An isolated sheet of TaSe₂ (tantalum diselenide) (lattice fixed to that of TaS₂) was studied in GGA-PBE, where its avg. NN distance r_NN equals 2.594 Å, its thickness d from the bottommost to the topmost atom equals 3.422 Å and its ⟨d⟩ from the Se site to its 3 NNs equals 2.594 Å. Pb2TiHfO6 in P4/mmm was studied in GGA-PBE, where its avg. NN distance r_NN equals 2.163 Å, its lattice constant a equals 4.093 Å, its c-axis length equals 8.086 Å and its ⟨d⟩ from the Hf site to its 6 NNs equals 2.069 Å. TiWSn₄ in Fdd2, No. 43 (under biaxial strain of +4.5% in the (001) plane, other dimensions fixed) was studied in GGA-PBEsol, where its avg. NN distance r_NN equals 2.886 Å, its minimum first-shell distance around W equals 2.857 Å and its distance from W to its farthest first-shell neighbor equals 3.013 Å. Within GGA-PBEsol, LiCrS2 in C2/m (+1% uniaxial strain along [001], other dimensions held) is found to have an avg. NN distance r_NN of 2.424 Å, a minimum first-shell distance around Li of 2.554 Å and a distance from Li to its farthest first-shell neighbor of 2.582 Å. Within PBE+D3(BJ), CdSe (cadmium selenide) in P3₂21, No. 154 (remark: doubtful) is found to have an avg. NN distance r_NN of 2.639 Å, a c-axis length of 9.843 Å and a ⟨d⟩ from the Cd site to its 2 NNs of 2.639 Å. IrSbSe in Pca2₁, No. 29 (lattice fixed to that of IrSbS) was studied in GGA-PBEsol, where its avg. NN distance r_NN equals 2.481 Å and its ⟨d⟩ from the Se site to its 4 NNs equals 2.490 Å. Within GGA-PBE, YLuAl₂O₆ in I4̄2m, No. 121 (lattice fixed to that of LaLuAl₂O₆) is found to have an avg. NN distance r_NN of 1.995 Å and a ⟨d⟩ from the Y site to its 12 NNs of 2.670 Å. Within GGA-PBEsol, SiO₂ (silica) in Cmce, No. 64 (+1.5% uniaxial deformation along [010], cell otherwise fixed) is found to have an avg. NN distance r_NN of 1.614 Å, a minimum first-shell distance around O of 1.611 Å and a distance from O to its farthest first-shell neighbor of 1.621 Å. CoRuGeSi in P4mm, No. 99 (under biaxial strain of -3% in the (110) plane, other dimensions fixed) was studied in GGA-PBEsol, where its avg. NN distance r_NN equals 2.310 Å, its minimum first-shell distance around Co equals 2.277 Å and its distance from Co to its farthest first-shell neighbor equals 2.339 Å. Within GGA-PBE, cubic STO (under biaxial strain of +2% in the (111) plane, other dimensions fixed) is found to have an avg. NN distance r_NN of 2.159 Å, a minimum first-shell distance around Ti of 1.997 Å and a distance from Ti to its farthest first-shell neighbor of 1.997 Å. An isolated sheet of Hf₆S₁₀TeSe (under an in-plane biaxial strain of +1%) was studied in GGA-PBE, where its avg. NN distance r_NN equals 2.579 Å, its thickness d from the bottommost to the topmost atom equals 3.372 Å, its minimum first-shell distance around Te equals 2.910 Å and its distance from Te to its farthest first-shell neighbor equals 2.924 Å. Within GGA-PBE, NbMoCu₃Al₃ in Pm, No. 6 (sheared by +4.5% between the [100] and [010] axes) is found to have an avg. NN distance r_NN of 2.624 Å, a minimum first-shell distance around Cu of 2.572 Å and a distance from Cu to its farthest first-shell neighbor of 2.941 Å. Within r²SCAN, AgZn₂GaS₄ in Pmn2₁, No. 31 (lattice fixed to that of AgCd₂GaS₄) is found to have an avg. NN distance r_NN of 2.411 Å and a ⟨d⟩ from the Zn site to its 4 NNs of 2.453 Å. Be5Hf in P6/mmm (+1.5% shear strain between [1-100] and [0001]) was studied in GGA-PBE, where its avg. NN distance r_NN equals 2.226 Å, its minimum first-shell distance around Hf equals 2.616 Å and its distance from Hf to its farthest first-shell neighbor equals 2.862 Å. Within GGA-PBE, ZrAl₂Sn in Pmm2, No. 25 (remark: doubtful: the differences between the cells may be largely numerical noise or rounding) is found to have an avg. NN distance r_NN of 2.971 Å and a minimum first-shell distance around Al of 2.955 Å. Within GGA-PBEsol, LuF3 in P-3m1 (+3% shear strain between [1-100] and [11-20]) is found to have an avg. NN distance r_NN of 2.193 Å, a minimum first-shell distance around Lu of 2.135 Å and a distance from Lu to its farthest first-shell neighbor of 2.310 Å.